La3PtTe2 (I4/mmm) / r2SCAN+rVV10 / density of states at the Fermi level 0.97 per eV per atom
La6AgAu5 (Immm) / DFT-r2SCAN / density of states at the Fermi level 0.79 per eV per atom
Cs3Mn2Br7 (I4/mmm) / r2SCAN+U+rVV10 / ΔH_f -1.70 eV atom⁻¹
La3ZnSn2 (Pnma) / DFT-r2SCAN / absolute value of the spin moment μ_S at the La site (SOC included) 0.12 μB / total spin mag. moment incl. SO coupling 1.04 μB per formula unit
C16H17NO5S (P-1) / r2SCAN+rVV10 shifted to the HSE06 gap / index of refraction at 37° to the b-axis for a wavelength of 589 nm 1.66 / index of refraction for 589 nm light polarized perpendicular to the bc-plane 1.77 / refractive index n for 589 nm light polarised at 25° to the c axis 1.91
Ta3VMo2 (P4/mmm) / DFT-r2SCAN / abs(C_Q) for Mo 0.176 MHz / maximum molybdenum nuclear quadrupole resonance (NQR) frequency 0.053 MHz
BaPdBi3 (Pmn2_1) / r2SCAN+rVV10 / volume-normalized absorption cross section of a small nanosphere in water (400–700 nm) 18 μm²/μm³ / volume-normalized absorption cross section of a small nanosphere in water (700–1350 nm) 6.0 μm²/μm³
Ba2CrO3Cl (P4/nmm) / r2SCAN+U shifted to the HSE06 gap / ordinary index n_o at 589 nm (E ⊥ c) 2.05 / refractive index for 589 nm light polarised parallel to the c-axis 2.01
HfNbMnFe (F-43m) / DFT-r2SCAN / Im ε_inter at ħω = 0.5 eV 81 / Im ε_inter at ħω = 0.75 eV 54 / Im ε_inter at ħω = 1 eV 31 / Im ε_inter at ħω = 1.25 eV 27 / Im ε_inter at ħω = 1.5 eV 26 / Im ε_inter at ħω = 2 eV 31
Sr2Ca6IrAu (Fm-3m) / DFT-r2SCAN / electric field gradient V_zz at Sr 0.00 ×10²¹ V/m² / electric field gradient V_zz at Ca -4.08 ×10²¹ V/m² / asymmetry parameter η of the Ca EFG tensor 0.00 / abs(C_Q) for Ca 4.03 MHz / maximum calcium nuclear quadrupole resonance (NQR) frequency 0.863 MHz / electric field gradient V_zz at Ir 0.00 ×10²¹ V/m²
La4MgPd (F-43m) / DFT-r2SCAN / modulus of rigidity 17.1 GPa / Young's modulus of elasticity 45.0 GPa / Poisson ratio 0.31 / mass density 5.93 g/cm³ / K 40.1 GPa / universal elastic anisotropy index 0.05
MgFe4(PO4)4 (P-1) / r2SCAN+U / ΔH_f -2.28 eV atom⁻¹
Ca3Cu3Zn (C2/m) / DFT-r2SCAN / elastic stiffness C46 3.3 GPa
KAg2YCl6 (R3) / r2SCAN+rVV10 / K 3p electron count per atom (filled states) 6.0 / band center ε_3p − E_VBM of occupied K states -12.50 eV / Ag 4d electron count per atom (filled states) 9.9 / band center ε_4d − E_VBM of occupied Ag states -1.90 eV / Y 4d electron count per atom (filled states) 1.6 / Cl 3p electron count per atom (filled states) 5.6
Ru2Rh (Cmcm) / DFT-r2SCAN / Im ε_inter at ħω = 3 eV 32 / Im ε_inter at ħω = 5 eV 7.5
NbPd3Se4 (P-43m) / r2SCAN+rVV10 / volume-normalized absorption cross section of a small nanosphere in water (400–700 nm) 16 μm²/μm³ / volume-normalized absorption cross section of a small nanosphere in water (700–1350 nm) 13 μm²/μm³
ZnGa (C2/m) / DFT-r2SCAN / reflectivity for light of wavelength 450 nm 83 % / reflectivity for light of wavelength 550 nm 82 % / reflectivity for light of wavelength 633 nm 79 % / reflectivity for light of wavelength 650 nm 79 %
CaLuNi2Al4 (Amm2) / DFT-r2SCAN / hyperbolic spectral bandwidth Δ(ħω) 0.00 eV / mean imaginary part of the interband dielectric function from 800 to 2500 nm 30
Sc2Ir5Ge (Pbam) / DFT-r2SCAN / real part of the dielectric function at 633 nm 13 / imaginary dielectric function ε_2(633 nm) 23
SnSbS2Cl (P2_1/m) / r2SCAN+rVV10 shifted to the HSE06 gap / refractive index at 589 nm for light polarized at 8° to a 2.77 / principal refractive index at 589 nm (axis nearly normal to the ab plane) 3.06 / refractive index along the b axis at 589 nm 5.37
Ba6RhP2Cl3 (C2/m) / r2SCAN+rVV10 / Cl 3p electron count per atom (filled states) 5.8 / band center ε_3p − E_VBM of occupied Cl states -4.58 eV
Sr2Pb (Pnma) / r2SCAN shifted to the HSE06 gap / zero-frequency electronic refractive index 4.13 / optical permittivity ε_opt 17.1 / n at 589 nm 3.26 / long-wavelength birefringence 0.249 / Δn(589 nm) 0.120 / E_onset (direct absorption, α = 1/μm) 0.62 eV
Sc2SbSe (R-3m) / DFT-r2SCAN / Im ε_inter at ħω = 0.5 eV 13 / Im ε_inter at ħω = 0.75 eV 7.8 / Im ε_inter at ħω = 1 eV 7.1 / Im ε_inter at ħω = 1.25 eV 7.3 / Im ε_inter at ħω = 1.5 eV 8.4 / Im ε_inter at ħω = 2 eV 8.2
BC9N2Br2Cl5F2 (P-1) / r2SCAN+rVV10 shifted to the HSE06 gap / index of refraction at 38° to the b-axis for a wavelength of 589 nm 1.63 / refractive index at 589 nm for light polarized at 15° to a 2.34 / refractive index n for 589 nm light polarised at 49° to the c axis 4.51
Sc4Pt2Ga (R-3m) / DFT-r2SCAN / hyperbolic spectral bandwidth Δ(ħω) 0.00 eV / mean imaginary part of the interband dielectric function from 800 to 2500 nm 34
BaCr10S16 (P-1) / DFT-r2SCAN / ΔH_f -1.18 eV atom⁻¹
Mg3MnAu12 (P4/mmm) / DFT-r2SCAN / Mn 3d partial density of states at the Fermi level per eV per Mn atom 0.28 / Au 5d partial density of states at the Fermi level per eV per Au atom 0.085
Ce2AcCuN4 (Cmcm) / DFT-r2SCAN / volume 15.5 A^3/atom
Ru2Ir (C2/m), 99Ru Mössbauer parameters / DFT-r2SCAN / average isomer shift relative to Ru metal -0.06 mm/s
SrPt8P2 (C2/m) / DFT-r2SCAN / volume-normalized absorption cross section of a small nanosphere in water (400–700 nm) 17 μm²/μm³ / volume-normalized absorption cross section of a small nanosphere in water (700–1350 nm) 4.6 μm²/μm³
BiAlGeO5 (C2/c) / DFT-HSE06 / calculated band gap E_g 3.69 eV
BaCa2Mg2 (P4/mbm) / DFT-r2SCAN / Ba 5d partial density of states at the Fermi level per eV per Ba atom 1.10 / Ca 3d partial density of states at the Fermi level per eV per Ca atom 0.89